{"compound": "amorphous InGaZnO4 quenched at 3 K/ps", "system": "In atom (bonded to 6 O; to 5 O without the defect; 2.65 Å from the defect) at interstitial H (charge +1; as a hydroxyl; nearest metals Ga at 2.5 Å, In at 2.7 Å, Ga at 2.9 Å, In at 3.1 Å and Zn at 3.1 Å)", "method": "LAK on r2SCAN geometries", "remark": "such values missed their lab check, which had only other elements; a learned potential made the glass", "C_Q (e²qQ/h) of ¹¹⁵In [MHz]": -352}
{"compound": "zinc blende gallium(III) arsenide", "system": "cobalt interstitial, charge +1, spin 1, about Td symmetry, nucleus: Ga with 4 As at 2.41 to 2.49 Å and 1 Co at 2.57 Å, 2.57 Å from the atom with the most spin, mean of 4 alike", "method": "r2SCAN on HSE06 geometries", "Voronoi atomic spin population ρ [electrons]": 0.003}
{"compound": "monoclinic HfO2", "space_group": "P21/c", "system": "Nb on Hf's site next to S on O's site, charge 0, spin 1/2, on the O site with 3 Hf at a mean 2.08 Å, about C1 symmetry, nucleus: Nb with 6 O at 2.09 to 2.23 Å and 1 S at 2.31 Å, part of the defect and with the most spin", "method": "r2SCAN on HSE06 geometries", "remark": "not checked against measurements", "⁹³Nb NQCC [MHz]": 81.7}
{"compound": "α-cristobalite SiO2(101) surface with 4.9 single silanol groups per nm²", "system": "adsorbed product of the step O-SiH(NMe2)2* + O3 → O-SiH(NMe2)(NMeCH2-OOOH)* (earlier: SiH(NMe2)3 binds at O-H and loses NMe2 as HNMe2), adsorbed at an areal density of 0.61/nm²", "method": "r2SCAN on r2SCAN+rVV10 geometries", "remark": "the product may have lower forms", "vacuum level (VL) shift due to the adsorbate, referenced to the adsorbate-free surface [eV]": -0.54}
{"compound": "β-Si3N4(0001) with 6.0 NH2 and 6.0 NH per nm²", "system": "etch step (*N)2(*NH)GeF + HCl(g) → (*N)2GeClF···*NH2 (HCl adding across the Ge-N back bond (to *NH); Ge in place of the reacting Si atom), 1.50 nm² cell", "method": "transition-state theory on HSE06-D3(BJ)//r2SCAN+rVV10", "remark": "r2SCAN+rVV10 missed its lab check on barriers; a higher saddle may lie on the way; a proton is already shared or passed in the adsorbed state", "log10 of the forward rate constant (s⁻¹) at 25 °C, starting from the adsorbed reactant": -7.8, "log10 of the forward rate constant (s⁻¹) at 250 °C, starting from the adsorbed reactant": 1.2, "log10 of the forward rate constant (s⁻¹) at 600 °C, starting from the adsorbed reactant": 6.0}
{"compound": "F-Si(100) surface (2×1, 1 F on each dimer atom)", "system": "etch step CF3(g) → CF3 (on the site's neighbour Si), with none of the surface's bonds parted (the first reaction of CF3• near the Si-Si back bond of (*Si)2(*SiF)SiF), in-plane cell area of 1.18 nm²", "method": "transition-state theory on rev-vdW-DF2//r2SCAN+rVV10", "remark": "r2SCAN+rVV10 missed its lab check on barriers; another bond may react more easily; semilocal DFT tends to lower or remove radicals' barriers", "log10 of the reaction rate per free site in s⁻¹ from the gas phase at 1 Torr and 25 °C": -1.4, "log10 of the reaction rate per free site in s⁻¹ from the gas phase at 1 Torr and 250 °C": -0.3, "log10 of the reaction rate per free site in s⁻¹ from the gas phase at 1 Torr and 600 °C": 0.5, "log10 of the forward rate constant (s⁻¹) at 25 °C, starting from the adsorbed reactant": 6.5, "log10 of the forward rate constant (s⁻¹) at 250 °C, starting from the adsorbed reactant": 8.7}
{"compound": "amorphous Al2O3 with 7.2 F per nm²", "system": "Si atom (bonded to 2 N and 2 C) of intact adsorbed SiMe2(NMe2)2, coverage 0.90 per nm²", "method": "r2SCAN+rVV10", "remark": "one small patch, and a learned potential made the glass; the surface is metastable, as it has a lower form", "shortest Si-N bond distance [Å]": 1.79, "longest Si-N bond distance [Å]": 1.82, "shortest Si-C bond distance [Å]": 1.85, "longest Si-C bond distance [Å]": 1.87, "vertical offset Δz from the highest non-H atom of the pre-adsorption surface [Å]": 1.4}
{"compound": "decomposition of surface-bound CH3C(O)2CHC(CH3)O to surface-bound CH3C(O)2CHC(CH2)O and hydrogen adatom on Ir(100)", "method": "rev-vdW-DF2", "remark": "this method missed its lab check", "E_a from the adsorbed reactant [eV]": 0.39}
{"compound": "gaseous BH(CO)", "system": "name: carbonylhydridoboron", "method": "G0W0@ωB97X-D3(BJ)//ωB97X-D3(BJ)", "remark": "not checked against measurements", "binding energy of the occupied level numbered 1 from the HOMO, degenerate sets counted once [eV]": 9.5, "binding energy of the occupied level numbered 2 from the HOMO, degenerate sets counted once [eV]": 14.9, "binding energy of the occupied level numbered 3 from the HOMO, degenerate sets counted once [eV]": 15.6, "binding energy of the occupied level numbered 4 from the HOMO, degenerate sets counted once [eV]": 16.0, "binding energy of the occupied level numbered 5 from the HOMO, degenerate sets counted once [eV]": 16.1, "binding energy of the occupied level numbered 6 from the HOMO, degenerate sets counted once [eV]": 17.1}
{"compound": "supported Mn_6 cluster on bare NiAl(110)", "system": "not reacted with the substrate", "method": "r2SCAN+rVV10", "remark": "this method missed its lab check; its magnetic state differs between methods", "relative energy of the upright or heaped isomer with respect to the flat-lying isomer [eV]": 0.67}
{"compound": "cubic platinum dialuminide", "space_group": "Fm-3m", "system": "molybdenum diffusion by exchange with a vacancy, substitutional on the Al site, paired with V_Al", "method": "RPBE on r2SCAN geometries", "remark": "not checked against measurements; activation energies built on it missed their lab check", "migration barrier in all three dimensions [eV]": 1.51, "highest transition-state energy among the impurity hops, referenced to the ground-state impurity–vacancy complex [eV]": 1.51}
{"compound": "one O atom on free-standing single-layer 1H-WSe2 with an opposite-face Se divacancy of minimal separation", "method": "RPBE-D3(0) on r2SCAN+rVV10 geometries", "remark": "r2SCAN+rVV10 missed the one such barrier measured; bonds of the sheet break open; partly strain, at r2SCAN+rVV10's lattice constant", "transition-state energy for permeation relative to the free atom [eV]": -4.87, "energy at the through-sheet transition state with respect to half an O2 molecule [eV]": -1.99, "transition-state energy for passing through, relative to an adatom on the pristine sheet [eV]": -2.39}
{"compound": "amorphous In-Zn-O with In:Zn = 5:1", "system": "O atom (bonded to 4 In; 2.77 Å from the defect) at interstitial H (charge -1; as H on metal; nearest metals In at 1.8 Å, In at 1.9 Å, In at 3.0 Å, In at 3.5 Å and Zn at 3.6 Å)", "method": "DFT-r2SCAN", "remark": "not checked against measurements; a learned potential made the glass; usually not the lowest form at this charge; without the cell's charged background, about 0.2 eV higher per unit of positive charge; with the core hole its sign may differ", "initial-state chemical shift of the O 1s binding energy from its mean in the defect-free film [eV]": -0.38, "initial-state chemical shift of the O 1s XPS binding energy from the same atom's defect-free value [eV]": -0.15}
{"compound": "product complex of the gas-phase silylation Cu(iPr-amd) + Si2Cl6 → Cu(SiCl3) + SiCl3N(C(CH3)(NCH(CH3)2))(CH(CH3)2)", "system": "singlet; iPr-amd: N,N'-diisopropylacetamidinate", "method": "ωB97X-D3(BJ)", "entropy minus the summed entropies of the isolated reactants, all at 1 bar and 298 K [J/(mol K)]": -199.6, "d(Cu–Cl) of the additional bond between the reactants [Å]": 2.26, "Cu-Cl Mayer bond order (extra bond between the reactants)": 0.51, "d(C–Si) of the additional bond between the reactants [Å]": 2.30, "C-Si Mayer bond order (extra bond between the reactants)": 0.14, "Hirshfeld charge of the first reactant fragment [e]": 0.40}
{"compound": "rutile stannic oxide", "system": "gallium dopant on a tin site paired with a zinc dopant on a tin site, charge -2, spin 1/2, about Cs symmetry, nucleus: Sn with 6 O at 2.05 to 2.09 Å, 3.63 Å from the atom with the most spin", "method": "DFT-HSE06", "remark": "the isotropic part lacks core polarization", "a_iso(¹¹⁹Sn) [MHz]": 12.4, "anisotropic ¹¹⁹Sn hyperfine coupling constant b (A∥ = a + 2b) [MHz]": -0.47}
{"compound": "diffusion of Ru along the fcc Rh Σ5 (310)[001] symmetric tilt GB", "method": "DFT-r2SCAN", "remark": "this method missed its lab check", "Ru–V pair migration energy along [001] (Rh sites) [eV]": 0.96, "Ru–V pair migration energy along [1-30] (Rh sites) [eV]": 1.11, "Ru interstitial/interstitialcy migration energy, [001] direction [eV]": 0.35}
{"compound": "F-terminated β-Ga2O3(010) (11.6 F/nm²)", "system": "ligand transfer F* + Hhfac → hfac* + HF, which hands hfac to a top Ga atom (originally bonded to 3 F and 2 O), cell area 1.37 nm²", "method": "ωB97M-V//r2SCAN+rVV10", "remark": "not checked against measurements; the surface is metastable, as it has a lower form", "energy of the lowest-energy bound state located relative to the separated reactants [eV]": -2.00, "reaction energy from the most strongly bound state found to the separated products [eV]": 0.91}
{"compound": "alpha-gallium(III) nitride", "system": "calcium dopant on a gallium site, charge 0, spin 1/2, about Cs symmetry, nucleus: Ga with 4 N at 1.93 to 1.96 Å, 1.96 Å from the atom with the most spin, mean of 2 alike", "method": "DFT-HSE06", "remark": "the isotropic part lacks core polarization", "smallest-magnitude principal value of the ⁶⁹Ga hyperfine tensor [MHz]": -94.3, "intermediate-magnitude principal value of the ⁶⁹Ga hyperfine tensor [MHz]": -97.3, "⁶⁹Ga A-tensor eigenvalue of largest magnitude [MHz]": -99.3}
{"compound": "aniline adsorbed on zinc-blende ZnS(110), with one H2S for each top Zn, a third of them split into SH and H", "system": "molecular adsorption, coverage 0.82 nm⁻²", "method": "HSE06-D3//r2SCAN+rVV10", "remark": "not checked against measurements; at best metastable, as a reacted form is lower in r2SCAN+rVV10", "adsorbate binding energy E_b (more negative = stronger binding) [eV]": -0.70}
{"compound": "bare Mo(110)", "system": "C atom (bonded to 3 H and C) of intact adsorbed Pt(MeCp)Me3, coverage 0.89 per nm²", "method": "r2SCAN ΔSCF on r2SCAN+rVV10 geometries", "remark": "not checked against measurements; partly dissociated, with a bond stretched by over 18%", "core-level C 1s binding-energy shift (relative to C bonded to 3 H and C in gaseous Pt(MeCp)Me3, after adding the adsorbate-free surface's work function) [eV]": -1.13, "initial-state part of the C 1s shift (relative to C bonded to 3 H and C in gaseous Pt(MeCp)Me3, after adding the adsorbate-free surface's work function) [eV]": 1.27, "final-state (screening) part of the C 1s shift (relative to C bonded to 3 H and C in gaseous Pt(MeCp)Me3, after adding the adsorbate-free surface's work function) [eV]": -2.40}
{"compound": "aqueous [Zr(C3H4O3)(H2O)6]²⁺", "system": "square antiprismatic, singlet, ligand bound by 1 alcohol O and 1 carboxyl O; ligand, in any protonation state: L-lactate", "method": "B3LYP-D4/C-PCM with 12 explicit outer waters", "mean Zr–O bond length (alcohol O of the ligand) [Å]": 2.031, "average Zr–O(carboxyl) bond length [Å]": 2.176, "⟨r(Zr–OH2)⟩ [Å]": 2.280, "hydrogen-bond number N_HB (donor: solute, acceptor: outer waters)": 11, "number of HOH···solute hydrogen bonds from the outer waters": 3}